Computed values

Calculations on GaAl<sub>4</sub>NPAs<sub>3</sub> (Cm) with DFT-r2SCAN yield a theoretical band gap of 0.84 eV.
Calculations on ZnAgAu<sub>2</sub> (P4/mmm) (at 12 GPa) with DFT-HSE06 yield a lowest optical phonon at the zone centre (negative if imaginary) of 77.54 cm⁻¹.
Calculations on AlLuCO (R-3m) (on the lattice of ScAlCO) with DFT-HSE06 yield a mean distance to the nearest neighbour of 1.961 Å and a mean distance from the Lu site to its 6 nearest neighbours of 2.284 Å.
Calculations on GeSn2 (P3m1) with GFN1-xTB (tight binding) yield a lowest optical phonon at the zone centre (negative if imaginary) of 20.31 cm⁻¹.
With DFT-HSE06, we obtain for ordered Sc<sub>0.25</sub>In<sub>0.25</sub>Al<sub>0.5</sub>N (I-4) a theoretical smallest direct gap of 3.987 eV.
With MS1, we obtain for GaAl<sub>2</sub>Zr (I4/mmm) (on the lattice of ZrAl2Si) a density of states within about 0.2 eV of the Fermi level of 0.285 states/eV per atom and a mean Fermi velocity of 7.221 10⁵ m/s.
Calculations on cubic cadmium selenide (F-43m) (-1.2% biaxial strain in the (110) plane) with DFT-r2SCAN yield a theoretical band gap of 1.00 eV. Experiment gives unstrained CdSe (sphalerite, F-43m) a band gap of 1.7 eV (300 K, direct).
With PET-MAD-S 1.6 (machine-learned potential), we obtain for Zr2BiSb (R3m) a volume of 25.8 Å³/atom.